Computed values

crystal	case	functional	remark	gas-phase electronic term ΔE‡_gas of the Gibbs energy of activation at 25 °C [kJ mol⁻¹]	continuum solvation contribution to ΔG‡ at 25 °C [kJ mol⁻¹]	ΔZPVE term in ΔG‡ (25 °C) [kJ mol⁻¹]	ΔH‡_thermal (25 °C, excl. ZPE) [kJ mol⁻¹]	activation entropy term −TΔS‡ at 25 °C [kJ mol⁻¹]
Ta-O bond breaking by acid hydrolysis (H₃O⁺, aqueous) in the TaO(OH)₂-OTaO(OH)₂ cluster model of Ta₂O₅	1 further explicit water, etchant at 1 mol/L, hydrolysis	ωB97M-V/SMD//B3LYP-D4	this method missed its lab check; rough, as its top isn't a saddle; the metal has fewer neighbors than in many solids, so may react far more easily than its film; the metal may hold too few waters; with so few waters the separated reactants lie too high, so the etchant seems too reactive; ωB97M-V's barriers on metals are below measured ones; forms with a further bridge, which can be much lower, were left out	131.0	-83.1	5.4	-3.5	8.4
the aqueous cleavage of the Hf-O bond of Hf(OH)3-OHf(OH)3 (a cluster model of HfO2) by HF with H3O⁺	3 further explicit waters, etchant at 1 mol/L, its parts already together, a path on which the metal first binds the new group	ωB97M-V/SMD//B3LYP-D4	this method missed its lab check; the metal has fewer neighbors than in many solids, so may react far more easily than its film; the metal may hold too few waters; ωB97M-V's barriers on metals are below measured ones; forms with a further bridge, which can be much lower, were left out	93.6	-29.1	1.6	-2.4	3.9
oxidation of the Ge–Si bond in the SiGe cluster model GeF₃-SiH₃ by H₂O₂ in aqueous solution	3 further explicit waters, etchant at 1 mol/L, multistep oxidation	ωB97M-V/SMD//B3LYP-D4	this method missed its lab check; another path, with a much lower barrier, may be taken instead; ωB97M-V's barriers for Ge and SiGe are far above those from measured etch rates	118.1	-40.2	-8.3	1.2	-3.8
Si-O bond breaking (Zr silicate cluster: Si(OH)₃-OZr(OH)₃, etching species: OH⁻, solvent: water)	3 further explicit waters, etchant at 1 mol/L, associative path	ωB97M-V/SMD//B3LYP-D4	this method missed its lab check; the metal has fewer neighbors than in many solids, so may react far more easily than its film; the metal may hold too few waters; forms with a further bridge, which can be much lower, were left out	78.3	4.0	-5.1	0.7	-1.4
Al–O bond cleavage in Al(OH)F(H₂O)-OAl(OH)₂(H₂O) (a cluster model of Al₂O₃) by F⁻ in aqueous solution	3 further explicit waters, etchant at 1 mol/L, a path on which the metal first binds the new group	ωB97M-V/SMD//B3LYP-D4	this method missed its lab check; the metal has fewer neighbors than in many solids, so may react far more easily than its film; the metal may hold too few waters; ωB97M-V's barriers on metals are below measured ones; forms with a further bridge, which can be much lower, were left out	48.4	-13.3	-6.1	-0.6	-0.7
wet-etch step in which aqueous HF₂⁻ cleaves GeH₃-H at the Ge-H bond	3 further explicit waters, etchant at 1 mol/L, direct path with no adduct	ωB97M-V/SMD//B3LYP-D4	this method missed its lab check; ωB97M-V's barriers for Ge and SiGe are far above those from measured etch rates	53.4	34.2	1.0	1.4	38.3
aqueous cleavage of the Si-N bond of Si(NH2)-NH at a corner of the cage Si4(NH)6, whose other corners bear H (a cluster model of silicon nitride) by water	3 further explicit waters, in pure water, associative path	ωB97M-V/SMD//B3LYP-D4	this method missed its lab check; ωB97M-V's Si-N barriers are far below those from measured etch rates	39.4	-13.4	5.9	-0.6	46.7
aqueous Si–N cleavage of the Si(NHSiH₃)₃-NH₂ cluster model of SiN_x with water as the reactant and H₂SO₄ as the promoter	3 further explicit waters, etchant at 1 mol/L, its parts already together, associative path	ωB97M-V/SMD//B3LYP-D4	this method missed its lab check; ωB97M-V's Si-N barriers are far below those from measured etch rates	127.3	-109.5	8.9	-6.3	14.4
aqueous Si(GeH₃)₂F-GeH₃ + HF₂⁻ reaction (Si–Ge cleavage, SiGe cluster model)	3 further explicit waters, etchant at 1 mol/L, associative path	ωB97M-V/SMD//B3LYP-D4	this method missed its lab check; rough, as its top isn't a saddle; ωB97M-V's barriers for Ge and SiGe are far above those from measured etch rates	-49.5	46.0	3.8	1.1	53.7
neutral hydrolysis of the Si(OH)₂-Si backbond in water on an edge of the H-capped Si10 cage model of Si(100)	3 further explicit waters, in pure water, direct path with no adduct	ωB97M-V/SMD//B3LYP-D4	this method missed its lab check	53.8	-28.4	-3.9	-0.2	44.9
reaction in which H₃PO₄ cleaves the Ta–N bond of TaO(OH)₂-NHTaO(OH)₂, a model fragment of an oxidised tantalum nitride surface, in an aqueous medium	3 further explicit waters, etchant at 1 mol/L, a path on which the metal first binds the new group	ωB97M-V/SMD//B3LYP-D4	this method missed its lab check; the metal has fewer neighbors than in many solids, so may react far more easily than its film; the metal may hold too few waters; ωB97M-V's barriers on metals are below measured ones; forms with a further bridge, which can be much lower, were left out	136.4	-60.1	-5.1	0.7	-2.4
Si-O bond breaking by acid hydrolysis (H₃O⁺, aqueous) in the Si(OSiH₃)(OH)₂-OSiH₃ cluster model of SiO₂	3 further explicit waters, etchant at 1 mol/L, associative path	ωB97M-V/SMD//B3LYP-D4	this method missed its lab check; probably too high, as the hydronium must stay beside the bond	-17.6	32.1	8.4	-6.1	70.0
the aqueous cleavage of the Ge-Ge bond of Ge(GeH3)2(OH)-GeH3 (a cluster model of germanium) by OH⁻	3 further explicit waters, etchant at 1 mol/L, associative path	ωB97M-V/SMD//B3LYP-D4	this method missed its lab check; ωB97M-V's barriers for Ge and SiGe are far above those from measured etch rates	-50.2	80.4	-1.8	-1.7	58.0
the aqueous cleavage of the Si-N bond of Si(OH)3-NH2 (a cluster model of silicon nitride) by water (helped by NH3)	3 further explicit waters, etchant at 1 mol/L, associative path	ωB97M-V/SMD//B3LYP-D4	this method missed its lab check; ωB97M-V's Si-N barriers are far below those from measured etch rates	11.1	-27.1	11.8	0.6	48.0
Si–N bond cleavage in Si(OH)₃-N(CH₃)₂ (a cluster model of SiCN) by F⁻ in aqueous solution	3 further explicit waters, etchant at 1 mol/L, associative path	ωB97M-V/SMD//B3LYP-D4	this method missed its lab check; ωB97M-V's Si-N barriers are far below those from measured etch rates	-22.5	-15.8	22.3	-6.7	69.6
cleavage of the Si–Si bond in the Si cluster model Si(OH)₃-SiH₃ by HF in water	4 further explicit waters, etchant at 1 mol/L, associative path	ωB97M-V/SMD//B3LYP-D4	this method missed its lab check	21.5	-13.6	6.8	0.2	51.1